First-principles data

Within DFT-HSE06, a (100)-oriented surface of In3Se2 (indium selenide) in Fdd2 (9.1 Å thin film) is found to have a density of states within about 0.2 eV of the Fermi level of 0.307 states/eV per atom.
A (110)-oriented surface of Au4Si (gold silicide) in I-42m (4.0 Å thin film) was studied in DFT-r2SCAN, where its density of states within about 0.2 eV of the Fermi level equals 0.207 states/eV per atom.
intermetallic RhAuIn4 in P4/mmm was studied in SevenNet-0 (machine-learned potential), where its volume equals 23.4 Å³/atom.
Within HSE12s, the intermetallic Ni3Fe (110) surface in P4/mmm (3.5 Å thin film) is found to have a density of states within about 0.2 eV of the Fermi level of 0.191 states/eV per atom, a spin polarisation near the Fermi level of 43.63 % and a largest spin moment on one atom of 3.434 μB.
Within optB88-vdW, a neutral vacancy on the La sublattice in LaAuSi (lanthanum gold silicide) in P6_3mc (calculated in a cell of 24 atoms) is found to have a density of states within about 0.4 eV of the Fermi level of 0.641 states/eV per atom.
A (100) surface slab of intermetallic PdAg4Sn (about 9 Å thick, orientation given in the ordered crystal's axes, with copper in place of the outermost silver) was studied in DFT-r2SCAN, where its work function equals 4.68 eV.
The (001) surface of Ir5Rh4 in I4/mmm (5.7 Å film) was studied in DFT-HSE06 (remark: doubtful: it includes the strain energy of another functional's geometry), where its surface energy equals 3.09 J/m2.
A neutral P-on-Cu antisite defect (next to 10 Cu and 2 P) in Cu8P (copper phosphide) in I4/mmm (calculated in a cell of 27 atoms) was studied in DFT-PBEsol, where its density of states within about 0.4 eV of the Fermi level equals 0.322 states/eV per atom.
Within MACE-MPA-0 (machine-learned potential), a neutral vacancy on the Ti sublattice (site 4 of 4) in intermetallic Ti4Cu3Al in P4mm (32-atom cell, chemical potentials of the pure elements) is found to have a formation energy of 2.31 eV.
A neutral Be self-interstitial in Be2H4BNO3F2 in R3 (52-atom cell, chemical potentials of the pure elements) was studied in r²SCAN+D3(BJ) (remark: doubtful: the cells may differ in a second way, such as a distortion that only some of them made, so their differences needn't come from the stated change), where its formation energy equals -0.75 eV.
A neutral vacancy on the Cd sublattice (site 2 of 3) in Cd2HgTe3 (cadmium mercury telluride) in P-4m2 (calculated in a cell of 24 atoms) was studied in BLYP (remark: doubtful), where its net spin moment of the cell equals 0.286 μB and its largest spin moment on one atom equals 0.032 μB.
the ordered CrTa0.5Nb0.5C2 (11-20) surface in R-3m (7.7 Å thin film) was studied in DFT-r2SCAN, where its density of states within about 0.2 eV of the Fermi level equals 0.405 states/eV per atom, its spin polarisation near the Fermi level equals 44.03 % and its largest spin moment on one atom equals 2.389 μB.
Zn8Se4Te3S in R3m was studied in DFT-HSE06, where its formation energy equals -0.75 eV/atom.
Within DFT-r2SCAN, intermetallic Ag8In3 in C2/m is found to have a lattice constant a of 9.398 Å, a lattice constant b of 4.122 Å, a lattice constant c of 10.91 Å, a density of 9.850 g/cm³, a mean distance to the nearest neighbour of 2.930 Å and a β of the conventional cell of 105.7 °.
Within DFT-r2SCAN, ordered Zr0.5Ti0.5NiGe in R3m is found to have a lattice constant a of 4.055 Å and a lattice constant c of 19.95 Å.
Within WC, the (111) surface of L12 Pt3Sn in Pm-3m (9.3 Å film) (remark: doubtful: it includes the strain energy of another functional's geometry) is found to have a surface energy of 1.48 J/m2.
the intermetallic RhAu8 (100) surface in I4/mmm (8.6 Å thin film) was studied in vdW-DF3-opt1 (remark: doubtful: it includes the strain energy of another functional's geometry), where its surface energy equals 1.41 J/m2.
KAlS2 in C2/c was studied in HSE06+BSE, where its reflectance at 589 nm equals 12.12 % and its refractive index at 589 nm equals 2.068.
Within DFT-r2SCAN, Y4Ir3Au in P4/mmm is found to have a volume of 20.7 Å³/atom.
Within DFT-r2SCAN, the intermetallic Ti2Mo2Rh (110) surface in I4/mmm (6.6 Å thin film) is found to have a mean distance to the nearest neighbour of 2.602 Å, a distance between the film's outermost nuclei of 4.396 Å and a shortest distance between two atoms of 2.543 Å.
Within DFT-r2SCAN, a (100)-oriented surface of CoPdP (cobalt palladium phosphide) in P4/nmm (3.6 Å thin film) is found to have a surface energy of 1.76 J/m2.
A neutral vacancy on the Ru sublattice in intermetallic V3RuRh4 in Amm2 (32-atom cell, chemical potentials of the pure elements) was studied in r²SCAN+rVV10 (remark: doubtful: the cells may be in different spin or electronic states, so their differences needn't come from the stated change), where its formation energy equals 1.94 eV.
Within DFT-r2SCAN, zinc silicate phase II is found to have a theoretical widest gap near the Fermi level of 3.395 eV and a theoretical gap between filled and empty levels of 3.395 eV. Experiment gives Zn2SiO4 (willemite, R-3) a band gap of 5.4 eV.
Within r²SCAN+D3(BJ), a neutral vacancy on the Cu sublattice in copper disulfide (CuS2) in R-3m (Cu-rich limit, 24-atom supercell) is found to have a formation energy of 0.80 eV.
Within SG4, a neutral vacancy on the In sublattice (site 2 of 2) in MgIn2Po4 in I-4 (35-atom cell, chemical potentials of the pure elements) is found to have a formation energy of 1.80 eV.
A sheet of MoVTe4 in Cm (3 layers) was studied in vdW-DF2 (remark: doubtful), where its work function equals 4.86 eV.
A Cd atom occupying a Zn lattice site (5-fold site) in intermetallic SrRh2Zn2 in Fmmm (on 1 of 12 sublattice sites) was studied in HISS, where its density of states within about 0.4 eV of the Fermi level equals 0.316 states/eV per atom.
Within PBEsol+U+D3(BJ)-ATM, a neutral interstitial H atom in BaUSi2O8 in Cmcm (calculated in a cell of 24 atoms) is found to have a theoretical widest gap near the Fermi level of 1.786 eV and a theoretical gap between filled and empty levels of 1.786 eV.
A (111)-oriented surface of Rb2ReCl6 (rubidium rhenium chloride) in Fm-3m (23.0 Å thin film) was studied in DFT-HSE06 (remark: not the ground state), where its theoretical band gap equals 2.97 eV.
Within DFT (LDA), a neutral P self-interstitial in Ca4GaP (calcium gallium phosphide) in P4/mmm (calculated in a cell of 24 atoms) is found to have a density of states within about 0.4 eV of the Fermi level of 0.385 states/eV per atom.
Within evGW0@r²SCAN, VSn2O6 (vanadium tin oxide) in C2/m is found to have a theoretical band gap of 2.28 eV.
Within DFT-r2SCAN, a neutral H interstitial in GdCu2O4 in I41/a (28-atom cell, from the pure elements) is found to have a formation energy of -0.11 eV.